{"formula": "an O vacancy near the interface of amorphous ZrO2 on amorphous Al2O3", "case": "0.6 Å into the amorphous ZrO2 from interface 1", "xc": "HSE06", "remark": "one site in one model; this method missed its lab check", "+1/0 trap level above the valence band edge of amorphous ZrO₂ [eV]": 4.02}